formula & functional & remark & result & expt. \\
\hline
F-43m GaP(110) on Fd-3m Si(110) & r²SCAN+rVV10 & this method missed its lab check & band offset CBM(GaP) − CBM(Si) 0.64 eV & the interface of GaP with Si: conduction band offset = 0.1 eV (in size, film, (111) face, MBE-grown Si/GaP(111) heterojunction, C-V profiling) \\
tetragonal CuAl$_2$(211)/β-KBiS$_2$(10$\bar{1}$4) & r²SCAN+rVV10 & this method failed a lab check: work of separation & work of separation per unit area 0.88 J m-2 & - \\
film of YC$_2$ on AlN(10$\bar{1}$0) & r²SCAN with HSE06 band edges & this method failed its lab check & Schottky barrier to the conduction band 2.38 eV; Schottky barrier to the valence band 3.23 eV & - \\
film of ZrGa$_2$ on 6H-SiC(000$\bar{1}$) & r²SCAN with HSE06 band edges & this method failed its lab check & Schottky barrier to the conduction band 1.35 eV; Schottky barrier to the valence band 1.56 eV & - \\
monoclinic NbAs$_2$(20$\bar{1}$)/cubic CdTe(110) & r²SCAN+rVV10 & - & shortest nearest-neighbour distance across the interface 2.62 Å; dipole potential step across the interface 0.73 eV & - \\
zircon-type GdVO$_4$(110)/hexagonal GaN(10$\bar{1}$0) & r²SCAN+rVV10 with HSE06 band edges & 4f levels left out & band offset VBM(GdVO$_4$) − VBM(GaN) -2.62 eV; band offset CBM(GdVO$_4$) − CBM(GaN) -1.36 eV & - \\
cubic NbN(100)/tetragonal CuAlSe$_2$(110) contact & r²SCAN+rVV10 with HSE06 band edges & this method failed a lab check: a barrier's change between two metals on one substrate & Schottky barrier to the conduction band 1.03 eV; Schottky barrier to the valence band 1.28 eV & - \\
cubic CoSi(111)/MAX-phase Ti$_2$AlN(0001) & r²SCAN+rVV10 & - & work of separation per unit area 5.08 J m-2; shortest nearest-neighbour distance across the interface 2.25 Å; contact potential difference Φ(CoSi) − Φ(Ti$_2$AlN) 0.05 eV & - \\
I-42d ZnSiAs2(101) on I-42d ZnGeAs2(101), fit 2 & r²SCAN+rVV10 & - & work of separation per unit interface area 1.78 J m-2; smallest atom-to-atom distance between the two slabs 2.36 Å; potential energy step across the interfacial dipole layer 0.01 eV & - \\
orthorhombic NiSi(001)/trigonal CaMg$_2$Bi$_2$(10$\bar{1}$1) & r²SCAN+rVV10 & - & shortest nearest-neighbour distance across the interface 2.49 Å; dipole potential step across the interface 1.34 eV & - \\
amorphous La0.6Ga0.4O1.5 on GaN & r2SCAN meta-GGA & a learned potential made the glass & insulator density 5.566 g/cm^3; electronic dielectric constant of the gate insulator 3.756 & - \\
W(110) on FeB-structured TiB(210) & r²SCAN+rVV10 & - & interface separation energy 5.26 J m-2; work of adhesion (limited to the metal's work of cohesion) 5.26 J m-2; Young's contact angle 70 °; metal–substrate distance 1.72 Å & - \\